orthorhombic AuAg9InBi (#38)
functional: PW91
remark: doubtful: it includes the strain energy of another functional's geometry
energy of mixing from AuAg9In2 and AuAg9Bi2 in the Cmmm structure: 0.551 meV/atom